DFT results

Calculations on Ga22Ge3Li2 [P1] (middle pair) with HSE (remark: doubtful: it includes the strain energy of another functional's geometry) yield a pair binding energy (negative = bound) of -0.911 eV.
Calculations on neutral V(Ru) in FeRu2Ta [Fm-3m] (32-atom cell) with r²SCAN yield a spin polarization near E_F of -23.10 %, a M_tot per cell of 35.97 μB and a max. atomic spin moment m_s of 3.422 μB.
Calculations on CoCu2Ni3Pt2Ru8 [I4mm] with r²SCAN (remark: doubtful) yield a ΔH_f of 0.21 eV/atom.
With GGA-PBEsol, we obtain for Al(Sn) (5-fold site) in Ag4Ba2InSn3 [C222] (1 in 9) an electronic DOS in a window of about ±0.4 eV centered on the Fermi energy of 0.506 states/eV per atom.